Calculated properties

compound & symmetry & case & theory & result & lab value \\
\hline
monoclinic diiron trioxide (Fe$_2$O$_3$) & C2/m, No. 12 & transition: Curie & r²SCAN+U+rVV10 fit to orders & mean-field Curie temperature by the fit to orders 825 K; Curie-Weiss temperature by the fit to orders -1394 K & Fe2O3 (α, R-3c): Curie-Weiss temperature = -2940 K (from susceptibility well above the Néel temperature) \\
triclinic Mn$_2$Fe$_3$Ti$_3$O$_{12}$ & P1, No. 1 & transition: Curie & r²SCAN+U fit to orders & mean-field Curie temperature by the fit to orders 401 K; Curie-Weiss temperature by the fit to orders -416 K & - \\
rhombohedral MnFe$_2$GeO$_6$ & R3, No. 146 & transition: Curie & r²SCAN+U fit to orders & mean-field Curie temperature by the fit to orders 586 K; Curie-Weiss temperature by the fit to orders -696 K; magnon bandwidth by the fit to orders 89 meV & - \\
cubic KNiCrF$_6$ & F$\bar{4}$3m, No. 216 & - & r²SCAN+U fit to orders, mean field & mean-field Curie temperature by the fit to orders 141 K & - \\